Simulation summary

H diffusion along the coincidence interface of Ru(0001) with O-terminated α-quartz SiO2(0001), coincidence-site match of 13:4 surface cells, θ = 13.9°, SiO2 strain -0.9%, -0.9% by DFT-PBEsol (remark: the same calculation in r2SCAN missed its lab check; an idealized interface) => relative stability of substitutional H (energy above the lowest-energy H state there) 1.21 eV
H diffusion along the symmetrical [1-10] tilt boundary (Σ = 3, (112) boundary plane) in face-centred cubic Ir by RPBE (remark: the same calculation in r2SCAN missed its lab check) => relative stability of substitutional H (energy above the lowest-energy H state there) 1.06 eV, energy of interstitial H above the most favourable H configuration there 0.00 eV